Calculated properties

compound  symmetry  system  method  remark  result
tetragonal hafnium orthosilicate  No. 141  W substitutional on Hf, best-case growth conditions for incorporation, μ_W = -0.04 eV and μ_Hf = -5.38 eV with the elemental standard states as zero  r2SCAN with HSE06 band edges  not checked against measurements  defect formation enthalpy with the Fermi energy at midgap 1.70 eV
ordered inverse spinel zinc orthostannate  No. 91  Mo substitutional on Zn, Wyckoff site 4a, coordination number 6 with O ligands, mean distance 2.13 Å, each chemical potential equal to the energy per atom of the pure element  rev-vdW-DF2 with HSE06 band edges  a lower state may be missing; an unsure finite-size correction; not checked against measurements  defect formation enthalpy with the Fermi energy at midgap -1.22 eV; favored charge state for the Fermi level at the gap center 3 e
α-gallium(III) oxide  -  Ir substitutional on Ga, using elemental reference phases for the atomic chemical potentials  HSE06  a hybrid suits this metal reservoir poorly; not checked against measurements  defect formation enthalpy with the Fermi energy at midgap 3.67 eV; favored charge state for the Fermi level at the gap center 1 e; formation energy E_f of the defect with charge +3 for a Fermi level at the top of the valence band -0.88 eV; formation energy E_f of the defect with charge +2 for a Fermi level at the top of the valence band -0.08 eV; formation energy E_f of the defect with charge +1 for a Fermi level at the top of the valence band 1.35 eV; formation energy E_f of the defect with charge 0 for a Fermi level at the top of the valence band 3.74 eV
cubic ordered Mg₀.₂₅Zn₀.₇₅Se  No. 215  interstitial Co atom, ordered structure, atoms exchanged with the bulk elements  rev-vdW-DF2 with HSE06 band edges  a lower state may be missing; not checked against measurements  defect formation enthalpy with the Fermi energy at midgap 2.18 eV; favored charge state for the Fermi level at the gap center 1 e